Computed values

The etch step (*Ge)(*GeH)(*Si)Si(OH) + HF(g) + HF(g) → (*Ge)(*Si)SiF(OH) + *GeH2 + HF(g) (HF breaking the Si-Ge dimer bond, with a second HF as the proton's relay) on Si0.5Ge0.5(100), with OH on each dimer's Si and H on its Ge, on alternate sides of the row (at the Si that starts bonded to O at 1.66, Si at 2.36, Ge at 2.40 and Ge at 2.46 Å, whose 2.46 Å bond breaks, 1.22 nm² cell) was studied in RPBE//r2SCAN+rVV10 (remark: r2SCAN+rVV10 missed its lab check on barriers; a higher saddle may lie on the way; one random arrangement of the alloy), where its E_act (adsorbed reactants → TS) equals 1.44 eV.

Within HSE06 on r2SCAN geometries, a Ga atom (neighbours O at 1.80, 1.82, 1.86 and 1.88 Å; nearest metal Zn at 2.72 Å; 4.77 Å from the defect) at an O vacancy holding one H (charge 0; as H on metal; the missing O was bonded to 2 Ga and 2 Zn; nearest metals Ga at 1.8 Å, Ga at 2.0 Å, Zn at 2.1 Å, Zn at 2.7 Å and Zn at 2.8 Å) in gallium zinc oxide (amorphous, 2 Ga per 1 Zn) (remark: not checked against measurements; a learned potential made the glass; this method's Ga and In couplings were 30 to 70% too small in two measured radicals; the isotropic part lacks core polarization; this form is never the stable one in HSE06) is found to have an a_iso for ⁶⁹Ga of 51.9 MHz, a ⁶⁹Ga hyperfine tensor principal component with the smallest absolute value of 50.0 MHz, a ⁶⁹Ga hyperfine coupling Ayy (intermediate-magnitude principal value) of 50.5 MHz and a principal ⁶⁹Ga hyperfine coupling constant of largest magnitude of 55.2 MHz.

CH3CH2I adsorbed on Ru(0001) precovered with 1.3 dmbd per nm² (1.59 nm² cell, dmbd: 2,3-dimethylbutadiene) was studied in rev-vdW-DF2, where its total net Bader charge summed over the adsorbate atoms equals 0.06 e, its adsorption-induced work function shift Δφ equals -0.38 eV and its highest harmonic wavenumber of the adsorbate equals 3031 cm-1.

The Pt-H pair (Pt on Ni's site and interstitial H) in NiSi (Pnma) (MnP type structure, 96-site supercell, 2.16 Å apart, sharing no host neighbours, H beside 2 Ni) was studied in r²SCAN, where its shortest H-Ni interatomic distance equals 1.58 Å.

the reaction HfH(cyclo[CCHCHCHCH])(NH)Cl* → HfH(cyclo[CCHCHCHCH])(NH)* + Cl* on Hf/N-terminated HfN(100) was studied in harmonic transition-state theory on optB88-vdW//rev-vdW-DF2 (remark: the same calculation in rev-vdW-DF2 missed its lab check on barriers), where its lg(k_fwd/s⁻¹) at 200 °C equals 7.8, its lg(k_fwd/s⁻¹) at 300 °C equals 8.6, its lg(k_fwd/s⁻¹) at 400 °C equals 9.1 and its log10 of the reverse rate constant in s⁻¹ at 300 °C, per site at unit coverages equals 8.8.

Within LDA, anatase TiO2 with 2 Y for Ti and 1 W for Ti in 16 formula units (lowest arrangement found, stress-free, space group P1, the ideal anatase cell's axes a ≤ b) (remark: the same calculation in PBEsol on the r2SCAN+rVV10 structure missed its lab check) is found to have an optical dielectric constant along the a axis of 6.32, a high-frequency dielectric constant along b of 6.10 and an ε^∞_cc of 5.61.

A Fe interstitial adjacent to a substitutional Au atom in diamond cubic Si (charge -1, spin 2, about Cs symmetry, nucleus: Si with 3 Si at 2.34 to 2.39 Å, 1 Au at 2.44 Å and 1 Fe at 2.63 Å, 2.63 Å from the atom with the most spin, mean of 2 alike) was studied in PBEsol on HSE06 geometries (remark: the ground state is unsure; another electronic state than HSE06's; not a gapped ground state in this method; the isotropic part lacks core polarization), where its ²⁹Si Fermi contact term equals -9.56 MHz and its ²⁹Si dipolar hyperfine coupling T (A∥ = a_iso + 2T) equals -3.77 MHz.

Within HISS, an As vacancy adjacent to C incorporated on the As sublattice in zinc blende GaAs (F-43m) (net spin moment: 0 μB for charge 0, 1 μB for charge -1, metastable defect configuration for charge 0) (remark: one charge is never the lowest (negative U); from an extrapolated curve; such barriers missed their lab check, and real ones can be far lower) is found to have a classical thermal barrier for hole capture from the 1D configuration-coordinate model, starting charge state -1 of 1.82 eV.

Mg and Hf co-doped wurtzite GaN (16.7% and 16.7% of cation sites, respectively) ((0001) film, 0% biaxial strain, Ga32Mg8Hf8N48 SQS cell, homogeneous polarization switching via the h-BN-like structure) was studied in LDA (remark: not checked against measurements), where its ferroelectric switching energy barrier equals 338.5 meV per formula unit, its energy of the switched state referenced to the as-built state, dopants staying on the same sites equals -1.7 meV per formula unit and its spontaneous polarization Ps (half the switched charge along c) equals 122.7 μC cm⁻².

the gas-phase reaction [AlH2Me]2 → 2 AlH2Me was studied in a collision-limit estimate on r2SCAN-D4//PBE0-D3(BJ) (remark: not checked against measurements), where its log10 of the upper-bound first-order rate constant (s⁻¹) in the high-pressure limit at 200 °C equals 1.5, its log10 of the upper-bound first-order rate constant (s⁻¹) in the high-pressure limit at 300 °C equals 4.5 and its log10 of the upper-bound first-order rate constant (s⁻¹) in the high-pressure limit at 400 °C equals 6.6.

Within GGA-PBEsol, a single Ir adatom on monolayer 1T-SnS2 (remark: the same calculation in r2SCAN+rVV10 missed its lab check on metal adatoms) is found to have an Eb of the adatom relative to the free atom (negative = bound) of -6.767 eV.

Within CCSD(T) with measured sublimation enthalpies, the reaction WO2Cl2(g) + 3/8 (CH3)2NNH2(g) → W(s) + 3/4 CO2(g) + 3/8 N2(g) + 2 HCl(g) + 1/2 H2O(g) is found to have a reaction enthalpy ΔH at T = 298 K of 0.86 eV.

Within HSE06 ΔSCF on r2SCAN+rVV10 geometries, a C atom (bonded to O and Mo, and to O of the surface) of intact adsorbed Mo(CO)6 on hydroxylated wz-ZnO(0001) (5.6 μ-OH nm⁻²) (adsorbate coverage of 0.92 per nm²) (remark: its lab check passed, but had no case like this; the slab has an unscreened polarization field; the slab's own field lowers the top's lines by roughly 0.2 eV against the substrate's; a bond of the surface opens; less sure, as electrons probably drifted into a level that the hole pulls down) is found to have an EB(C 1s) (adsorbate-free surface E_vac = 0, calibrated to one experimental line) of 289.93 eV.

Within HSE06 ΔSCF, a Ga atom (bonded to 4 O at 1.77 to 1.94 Å; 2.7 Å from the defect's centre; 0.5 Å into the amorphous InGaZnO4 from the interface) at an O vacancy (charge +2; 0.2 Å into the amorphous InGaZnO4 from the interface) in a stack of a-Al2O3-coated a-InGaZnO4 (remark: atoms' shifts narrowly missed their lab check; one small model of the interface; includes a wider rearrangement of the stack; not converged with the cell's size) is found to have a change in the same atom's Ga 2p binding energy on introducing the defect of 0.94 eV.

An In atom (bonded to 6 O at 2.11 to 2.42 Å) in indium zinc oxide (amorphous, 5 In per 1 Zn) (no defects, quench #4) was studied in HSE06 on r2SCAN geometries (remark: such values missed their lab check, which had only other elements; a learned potential made the glass), where its ¹¹⁵In NMR quadrupolar coupling parameter C_Q equals 187 MHz.

Within r²SCAN, an O atom (bonded to 1 In and 2 Zn; 2.78 Å from the defect) at two interstitial H from a split H2 (charge 0; as one H on metal and a hydroxyl; the metals nearest to either H are Zn at 1.7 Å, Zn at 2.0 Å, In at 2.5 Å, In at 2.6 Å and In at 2.6 Å) in amorphous indium gallium zinc oxide with an atomic ratio of In:Ga:Zn = 5:1:3 (remark: such values missed their lab check; a learned potential made the glass) is found to have an electric quadrupole coupling constant C_Q of the O-17 nucleus of 3.53 MHz and a quadrupolar asymmetry of 0.42.

An O atom (bonded to 2 In and 1 Ga; to 3 In and 1 Ga without the defect; 3.08 Å from the defect) at an O vacancy holding one H (charge +1; as H on metal; the missing O was bonded to 1 In, 2 Ga and 1 Zn; nearest metals Ga at 1.8 Å, Zn at 1.8 Å, In at 2.2 Å, Ga at 2.9 Å and In at 3.7 Å) in amorphous indium gallium zinc oxide with an atomic ratio of In:Ga:Zn = 2:1:1 was studied in r²SCAN (remark: such values missed their lab check; a learned potential made the glass), where its electric quadrupole coupling constant C_Q of the O-17 nucleus equals 5.60 MHz and its quadrupolar asymmetry equals 0.32.

Si on Ga's site next to a vacancy of P in zinc-blende GaP (F-43m) (charge +1, spin 1/2, about Cs symmetry, nucleus: P with 1 Si at 2.29 Å and 3 Ga at 2.39 Å, 2.29 Å from the atom with the most spin, mean of 2 alike) was studied in HSE (remark: this charge is never the stable one; the isotropic part lacks core polarization), where its isotropic hfcc a(³¹P) equals 67.1 MHz and its anisotropic part of the ³¹P hyperfine tensor, (A∥ − a_iso)/2 equals 15.9 MHz.

Pd incorporated on the Zr sublattice in zircon-type ZrSiO4 (μi = μi(pure element) for every species) was studied in r2SCAN with HSE06 band edges (remark: not checked against measurements), where its defect formation energy at mid-gap equals 11.91 eV and its thermodynamically stable charge state at EF = E_VBM + Eg/2 equals -2 e.

I trapped at a vacancy of Co in CoSi (P213) (I next to 6 Co and 7 Si, one Si atom moved from its own site to a site of Co, including the vacancy's formation, I taken from I2 gas, removed Co referred to the pure element) was studied in RPBE on rescaled r2SCAN geometries (remark: not checked against measurements), where its solution energy E_sol excluding zero-point energy equals 9.24 eV and its ΔE_sol (with r2SCAN ZPE correction) equals 9.27 eV.

An O atom (of a hydroxyl; neighbours In at 2.17 Å (which has 5 O), Zn at 2.25 Å (5 O), In at 2.37 Å (5 O); H at 0.973 Å; 0.97 Å from the defect) at an O vacancy holding two H (charge +2; as one H on metal and a hydroxyl; the missing O was bonded to 1 In and 2 Zn; nearest metals Zn at 1.9 Å, Zn at 2.0 Å, In at 2.2 Å, Zn at 2.7 Å and Zn at 3.1 Å) in amorphous indium gallium zinc oxide with an atomic ratio of In:Ga:Zn = 5:1:6 was studied in r2SCAN ΔSCF (remark: a learned potential made the glass; without the cell's charged background, about 0.2 eV higher per unit of positive charge), where its O 1s chemical shift in binding energy, referenced to the average of all O sites in the defect-free film equals 1.31 eV.

P incorporated on the Li sublattice in ferroelectric LiNbO3 (R3c) was studied in HSE (remark: the host's gap is unsure), where its (+2/+1) defect level below the bottom of the conduction band equals 0.69 eV and its (+1/0) defect level below the bottom of the conduction band equals 0.20 eV.

An O atom (bonded to 3 In; to 3 In and 1 Zn without the defect; 2.39 Å from the defect) at interstitial H (charge -1; as H on metal; nearest metals In at 1.7 Å, Zn at 1.8 Å, In at 2.1 Å, In at 3.3 Å and In at 3.4 Å) in amorphous In-Zn oxide (In:Zn = 2:1) was studied in r²SCAN (remark: not checked against measurements; a learned potential made the glass; usually not the lowest form at this charge; without the cell's charged background, about 0.2 eV higher per unit of positive charge; with the core hole its sign may differ), where its initial-state oxygen 1s core-electron binding energy minus its mean value in the film without defects equals -0.29 eV and its initial-state chemical shift of the O 1s XPS binding energy from the same atom's defect-free value equals -0.47 eV.

A metal with a share of the trapped electrons at an O vacancy (charge 0) in amorphous indium gallium zinc oxide with an atomic ratio of In:Ga:Zn = 1:1:4 was studied in LAK ΔSCF on r2SCAN geometries (remark: not checked against measurements; a learned potential made the glass; some sites may ionize in a larger cell), where its mean shift in In 3d core-electron binding energy (ΔCEBE) across 8 sites where the atom is indium, measured from that element's average in the defect-free film equals -0.41 eV, its minimum In 3d core-level binding-energy shift over 8 In sites (relative to the In mean in the defect-free film) equals -0.82 eV, its ΔBE(In 3d) relative to the In mean in the defect-free film (max of 8 In sites) equals 0.25 eV and its site-to-site variation (1σ) in the In 3d core-level shift across the 8 sites where the atom in question is In equals 0.32 eV.

Within r²SCAN, an interstitial O atom near the interface of Al2O3 with GaN(0001) (5.1 Å from interface 2 into the amorphous Al2O3, N-polar (000-1) GaN/Al2O3, 2 Al + 1 O neighbours in charge state 0, 3 Al in charge state -2) (remark: one site in one model; the same calculation in HSE06 missed its lab check) is found to have a Fermi level position above the GaN VBM where the stable charge state changes between 0 and -2 of 0.55 eV.

grain boundary diffusion of P along the Σ5 (310)[001] symmetric tilt grain boundary in fcc Rh was studied in RPBE (remark: the same calculation in r2SCAN missed its lab check), where its P_Rh–V_Rh pair migration barrier along [001] equals 1.06 eV, its P_Rh–V_Rh pair migration barrier along [1-30] equals 1.06 eV, its Em^[001] (P interstitial/interstitialcy) equals 1.30 eV and its Em^[1-30] (P interstitial/interstitialcy) equals 1.50 eV.

Within r2SCAN ΔSCF on r2SCAN+rVV10 geometries, a surface O atom (bonded to 4 La; 0.7 Å below the adsorbate-free surface's top heavy atom) beside intact adsorbed aniline on bare hexagonal La2O3(0001) (coverage 0.83 per nm²) (remark: its lab check passed, but had no case like this; the substrate's O line converged slowly) is found to have an O 1s XPS shift due to initial-state effects, measured from the substrate's own peak of -0.23 eV.

An O atom (bonded to 4 In; 2.91 Å from the defect) at interstitial H (charge -1; as H on metal; nearest metals In at 1.8 Å, In at 2.3 Å, Ga at 2.5 Å, In at 3.2 Å and Ga at 3.5 Å) in indium gallium oxide (amorphous, 2 In per 1 Ga) was studied in r²SCAN (remark: such values missed their lab check; a learned potential made the glass; usually not the lowest form at this charge), where its electric quadrupole coupling constant C_Q of the O-17 nucleus equals -1.25 MHz and its quadrupolar asymmetry equals 0.41.

aqueous [Ru(SO4)(OH)(H2O)4]⁻ (octahedral, singlet, ligand bound by 1 sulfuryl O; ligand, in any protonation state: sulfate) was studied in B3LYP-D4/C-PCM with no outer waters, where its O–H bond length of the H with the most positive partial charge equals 0.971 Å, its ZPE equals 343.0 kJ mol⁻¹ and its coordination number of Ru equals 6.

Within CCSD(T)//ωB97X-D3(BJ), the reaction of TaF5 with HBr to form TaBrF4 and HF in the gas phase (remark: the same calculation in ωB97M-V missed its lab check on activation energies; the saddle lies below the separated products; its basis overbinds saddles with such heavy atoms, so the barrier is probably too low) is found to have a singlet TS enthalpy relative to isolated reactants (T = 298 K) of 19.6 kJ mol⁻¹.

a shorted capacitor of tetragonal (P4mm) BaTiO3 (001) between Ru(0001) electrodes (11 cation planes thick, ending in BaO, hcp Ru strained to fit the film, single domain, planes counted from the interface that the polarization points away from) was studied in r2SCAN+rVV10 (remark: not checked against measurements; an interface reacted), where its electronic density of states D(EF) in cation layer 1 equals 0.027 per eV per cation, its electronic density of states D(EF) in cation layer 2 equals 0.0078 per eV per cation, its electronic density of states D(EF) in cation layer 3 equals 0.00017 per eV per cation, its electronic density of states D(EF) in cation layer 4 equals 0.00033 per eV per cation, its electronic density of states D(EF) in cation layer 5 equals 4.1e-06 per eV per cation and its electronic density of states D(EF) in cation layer 6 equals 5.1e-05 per eV per cation.

Within HSE06-D3(BJ)//r2SCAN+rVV10, the etch step *HfCl + HCl(g) → *HfCl-Cl + H (on 1 O), where Cl is shared with Hf (HCl splitting its H-Cl bond; once the site has reacted with 1 HCl) on adsorbate-free m-HfO2(-111) (lateral cell area of 1.31 nm²) (remark: not checked against measurements; a higher saddle may lie on the way; a lower path may exist; other bonds change too; the product isn't quite the equation's; the saddle covers only a later part of the step; the saddle covers only part of the step) is found to have a reverse barrier of 0.28 eV.